Simulation summary

| Compound | Space group | observed | Method | Result |
|---|---|---|---|---|
| Pt3TeSe2 | P-3m1 | - | rev-vdW-DF2 | volume 20.9 Å³/atom |
| Mo2Ge | I4/mcm | - | DFT-r2SCAN | shear modulus 86 GPa; Young's modulus 229 GPa |
| V6O13 | Fmmm | V6O13 (monoclinic, C2/m): density 3.9 g/cm³ | DFT-r2SCAN | density 3.97 g/cm³; energy above competing phases 11 meV/atom; cohesive energy 6.00 eV/atom; states at Fermi level 0.28 per eV per atom |
| MgVO2 | R-3m | - | r2SCAN+U | magnetic moment 0.00 μB/atom |